{"compound": "LaAg3P2S8", "space_group": "C2/c", "method": "r²SCAN", "electron effective mass for density of states calculations [m_0]": 1.8, "effective conduction band density of states (300 K) [cm^-3]": 5.9e+19, "energy separation to the next conduction band [eV]": 0.00, "hole effective mass [m_0]": 5.5, "density of states effective mass of holes [m_0]": 8.6, "effective density of states in the valence band at 300 K [cm^-3]": 6.4e+20}
{"compound": "rubidium sodium indium iodide Rb2NaInI4", "space_group": "P2/m, no. 10", "method": "r²SCAN+rVV10", "electron effective mass for density of states calculations [m_0]": 0.70, "effective conduction band density of states (300 K) [cm^-3]": 1.5e+19, "energy separation to the next conduction band [eV]": 0.71, "hole effective mass [m_0]": 1.9, "density of states effective mass of holes [m_0]": 2.4, "effective density of states in the valence band at 300 K [cm^-3]": 9.6e+19}
{"compound": "yttrium magnesium selenide Y4MgSe7", "space_group": "Cm, no. 8", "method": "r²SCAN+rVV10", "electron effective mass for density of states calculations [m_0]": 0.78, "effective conduction band density of states (300 K) [cm^-3]": 1.7e+19, "energy separation to the next conduction band [eV]": 0.48, "hole effective mass [m_0]": 0.62, "density of states effective mass of holes [m_0]": 0.86, "effective density of states in the valence band at 300 K [cm^-3]": 2e+19}
{"compound": "cesium bismuth selenide CsBiSe2", "space_group": "R-3m, no. 166", "method": "r²SCAN+rVV10", "electron effective mass for density of states calculations [m_0]": 0.29, "effective conduction band density of states (300 K) [cm^-3]": 3.9e+18, "energy separation to the next conduction band [eV]": 1.29, "hole effective mass [m_0]": 1.0, "density of states effective mass of holes [m_0]": 6.4, "effective density of states in the valence band at 300 K [cm^-3]": 4e+20}
{"compound": "PuBrF2", "space_group": "Cmcm", "method": "r²SCAN", "electron effective mass for density of states calculations [m_0]": 13, "effective conduction band density of states (300 K) [cm^-3]": 1.2e+21, "energy difference from the first conduction band to the next with the same spin [eV]": 0.00, "ΔE from CBM to opposite-spin CBM [eV]": 1.65, "hole effective mass [m_0]": 30, "density of states effective mass of holes [m_0]": 15}
{"compound": "ordered Rb0.625K0.375H", "space_group": "R-3m, no. 166", "method": "r²SCAN+rVV10", "electron effective mass for density of states calculations [m_0]": 0.72, "effective conduction band density of states (300 K) [cm^-3]": 1.5e+19, "energy separation to the next conduction band [eV]": 0.00, "hole effective mass [m_0]": 1.5, "density of states effective mass of holes [m_0]": 2.8, "effective density of states in the valence band at 300 K [cm^-3]": 1.2e+20}
{"compound": "C4H3Br3N2", "space_group": "P-1, no. 2", "method": "r²SCAN+rVV10", "electron effective mass for density of states calculations [m_0]": 2.8, "effective conduction band density of states (300 K) [cm^-3]": 1.2e+20, "energy separation to the next conduction band [eV]": 0.07, "hole effective mass [m_0]": 5.3, "density of states effective mass of holes [m_0]": 4.2, "effective density of states in the valence band at 300 K [cm^-3]": 2.2e+20}
{"compound": "lithium cadmium plutonium oxide LiCdPuO5", "space_group": "C2/c, no. 15", "method": "r²SCAN", "electron effective mass for density of states calculations [m_0]": 6.6, "effective conduction band density of states (300 K) [cm^-3]": 4.2e+20, "energy difference from the first conduction band to the next with the same spin [eV]": 0.00, "hole effective mass [m_0]": 4.0, "density of states effective mass of holes [m_0]": 6.3, "effective density of states in the valence band at 300 K [cm^-3]": 4e+20}
{"compound": "rubidium potassium silver bromide RbKAgBr3", "space_group": "P21/m, no. 11", "method": "r²SCAN+rVV10", "electron effective mass for density of states calculations [m_0]": 0.61, "effective conduction band density of states (300 K) [cm^-3]": 1.2e+19, "energy separation to the next conduction band [eV]": 1.74, "hole effective mass [m_0]": 3.8, "density of states effective mass of holes [m_0]": 6.7, "effective density of states in the valence band at 300 K [cm^-3]": 4.3e+20}
{"compound": "Fr2RbTaPo4", "space_group": "I-42m, no. 121", "method": "r²SCAN+rVV10", "electron effective mass for density of states calculations [m_0]": 1.1, "effective conduction band density of states (300 K) [cm^-3]": 2.9e+19, "energy separation to the next conduction band [eV]": 0.00, "hole effective mass [m_0]": 1.0, "density of states effective mass of holes [m_0]": 1.6, "effective density of states in the valence band at 300 K [cm^-3]": 5.1e+19}
{"compound": "zinc platinum plutonium oxide ZnPtPuO6", "space_group": "P-31c, no. 163", "method": "r²SCAN", "electron effective mass for density of states calculations [m_0]": 37, "effective conduction band density of states (300 K) [cm^-3]": 5.7e+21, "energy difference from the first conduction band to the next with the same spin [eV]": 0.00, "hole effective mass [m_0]": 22, "density of states effective mass of holes [m_0]": 22, "effective density of states in the valence band at 300 K [cm^-3]": 2.6e+21}
{"compound": "Na3Np3GeS8", "space_group": "R-3m, no. 166", "method": "r²SCAN", "electron effective mass for density of states calculations [m_0]": 6.5, "effective conduction band density of states (300 K) [cm^-3]": 4.2e+20, "energy difference from the first conduction band to the next with the same spin [eV]": 0.00, "ΔE from CBM to opposite-spin CBM [eV]": 0.92, "hole effective mass [m_0]": 3.3, "density of states effective mass of holes [m_0]": 2.7}
{"compound": "francium beryllium chloride FrBeCl3", "space_group": "C2/m, no. 12", "method": "r²SCAN+rVV10", "electron effective mass for density of states calculations [m_0]": 0.38, "effective conduction band density of states (300 K) [cm^-3]": 5.9e+18, "energy separation to the next conduction band [eV]": 0.62, "hole effective mass [m_0]": 6.8, "density of states effective mass of holes [m_0]": 12, "effective density of states in the valence band at 300 K [cm^-3]": 1.1e+21}
{"compound": "C12H13N5O5", "space_group": "P21, no. 4", "method": "r²SCAN+rVV10", "electron effective mass for density of states calculations [m_0]": 2.8, "effective conduction band density of states (300 K) [cm^-3]": 1.2e+20, "energy separation to the next conduction band [eV]": 0.00, "hole effective mass [m_0]": 11, "density of states effective mass of holes [m_0]": 9.6, "effective density of states in the valence band at 300 K [cm^-3]": 7.4e+20}
{"compound": "ordered RaTe0.5Se0.5", "space_group": "R-3m, no. 166", "method": "r²SCAN+rVV10", "electron effective mass for density of states calculations [m_0]": 1.0, "effective conduction band density of states (300 K) [cm^-3]": 2.6e+19, "energy separation to the next conduction band [eV]": 2.24, "hole effective mass [m_0]": 0.95, "density of states effective mass of holes [m_0]": 1.7, "effective density of states in the valence band at 300 K [cm^-3]": 5.7e+19}
{"compound": "potassium neptunium selenide K2NpSe3", "space_group": "C2/m, no. 12", "method": "r²SCAN+rVV10", "electron effective mass for density of states calculations [m_0]": 24, "effective conduction band density of states (300 K) [cm^-3]": 2.9e+21, "energy difference from the first conduction band to the next with the same spin [eV]": 0.00, "hole effective mass [m_0]": 6.6, "density of states effective mass of holes [m_0]": 13, "effective density of states in the valence band at 300 K [cm^-3]": 1.1e+21}